First-principles data

Within r2SCAN+rVV10, SrRh2Sb2 in P3_221 is found to have a calculated energy band gap of 0.00 eV.
NaLaVO4 in P4/nmm was studied in TM (remark: not the ground state; doubtful: the gap is so narrow that the bands may be crossed or inverted), where its calculated energy band gap equals 0.14 eV.
NaLa2TaO6 in P2_1/c (uniaxially strained by +3% along [100]) was studied in rMS-RPBEl, where its calculated energy band gap equals 4.26 eV.
ordered Zr1.5Ti0.5BiSb in P3m1 was studied in hybrid DFT (HSE06), where its calculated energy band gap equals 0.00 eV.
CsAu in Cmcm was studied in ωB97X, where its calculated energy band gap equals 3.61 eV. When CsAu (CsCl type, Pm-3m) is measured, the optical gap is 2.6 eV (298 K).
Within HISS, FePt2Ni in C2/m (remark: doubtful: it relaxed to a cell whose proportions differ from the given one's by over 8%) is found to have a calculated energy band gap of 0.00 eV.
Hf3Ge3N8 in R-3m (-1.5% biaxial strain in the (11-20) plane) was studied in hybrid DFT (HSE06), where its calculated energy band gap equals 2.46 eV.
Al4N3P in P-43m was studied in revPBE0 (remark: doubtful), where its calculated energy band gap equals 1.32 eV.